First-principles data

1. Nb2GaAlO8 in Cm, +0.5% uniaxial strain along [001]: PBEsol strain energy 0.200 meV per atom, uniaxial stress (tension positive) 1.137 GPa
2. Ti5In4Ga in P4/mmm, -1.5% uniaxial strain along [110]: PET-OMat-S (machine-learned potential) strain energy 1.150 meV per atom, uniaxial stress (tension positive) -1.213 GPa
3. Ba2Cu2AsSbF2 in P4mm, +2.4% biaxial strain in the (001) plane, other dimensions held: PET-MAD-S 1.6 (machine-learned potential) strain energy 8.695 meV per atom, average of the two in-plane principal stresses (tension taken as positive) 2.536 GPa
4. Bi4Sc2Ba3 in C2/m, -0.75% biaxial strain in the (100) plane: PBEsol strain energy 0.857 meV per atom, average of the two in-plane principal stresses (tension taken as positive) -0.428 GPa
5. Cu8CoTi7 in Pmm2, +3% uniaxial strain along [001]: MACE-MPA-0 (machine-learned potential) strain energy 3.143 meV per atom, uniaxial stress (tension positive) 2.243 GPa
6. Be2F3I in Cm, +0.5% uniaxial strain along [010]: rev-vdW-DF2 strain energy 0.091 meV per atom, uniaxial stress (tension positive) 0.511 GPa
7. YSc3In2N6 in Amm2, -1.2% biaxial strain in the (001) plane: PET-OMAD-S (machine-learned potential) strain energy 3.841 meV per atom, average of the two in-plane principal stresses (tension taken as positive) -4.288 GPa
8. SC16 GaAs, +2% uniaxial strain along [110], other dimensions held: r2SCAN strain energy 3.433 meV per atom, uniaxial stress (tension positive) 2.574 GPa
9. LaFCl2 in P63/mmc, +0.8% biaxial strain in the (0001) plane: HSE06+D3 strain energy 1.359 meV per atom, average of the two in-plane principal stresses (tension taken as positive) 1.214 GPa
10. ZrHfS2Te2, two-dimensional structure, +1.5% uniaxial strain in its plane, at right angles to a shortest lattice vector: CHGNet 0.3.0 (machine-learned potential) strain energy 0.565 meV per atom, uniaxial membrane stress (negative in compression) 0.282 N/m
11. Ga3In2As5 in Imm2, +2% biaxial strain in the (001) plane: r2SCAN strain energy 5.961 meV per atom, average of the two in-plane principal stresses (tension taken as positive) 1.920 GPa
12. In6IrO12 in R-3, -0.5% uniaxial strain along [0001]: N12 strain energy 0.227 meV per atom, uniaxial stress (tension positive) -0.948 GPa
13. R-Nb2O5, +2% biaxial strain in the (010) plane: MACE-MPA-0+D3(BJ) (machine-learned potential) strain energy 7.747 meV per atom, average of the two in-plane principal stresses (tension taken as positive) 4.075 GPa
14. TiGeO4 in I-4, +0.75% biaxial strain in the (001) plane: rigid-ion Morse (force field) (remark: doubtful) strain energy 0.574 meV per atom, average of the two in-plane principal stresses (tension taken as positive) 0.544 GPa
15. B7N3P3As in Imm2, +2.4% uniaxial strain along [001]: GFN1-xTB (tight binding) strain energy 5.958 meV per atom, uniaxial stress (tension positive) 8.541 GPa
16. In4Ag3Ni5 in P3m1, +4.5% uniaxial strain along [11-20]: MACE-MPA-0 (machine-learned potential) strain energy 2.992 meV per atom, uniaxial stress (tension positive) 2.151 GPa